Computed values

AgGaSSe (C2/m), constrained to the InGaSSe lattice by r²SCAN+rVV10 -> mean distance to the nearest neighbour 2.484 Å, mean distance from the Ag site to its 4 nearest neighbours 2.627 Å